- rhombohedral Ca₂YZn₉ in R3̄m, No. 166: r²SCAN CIE 1976 lightness 87, CIELAB red-green coordinate a* -2, b* 17, C*_ab 17
- Ca2Pd4Sn3Sb in P-4m2: r²SCAN CIE 1976 lightness 83, CIELAB red-green coordinate a* -2, b* 23, C*_ab 24
- orthorhombic Hf₂Ru₅B₄ in Pbam, No. 55: r²SCAN CIE 1976 lightness 75, CIELAB red-green coordinate a* 1, b* -1, C*_ab 1
- hexagonal TiRhPt in P6₃/mmc, No. 194: r²SCAN CIE 1976 lightness 81, CIELAB red-green coordinate a* 0.00, b* 2, C*_ab 2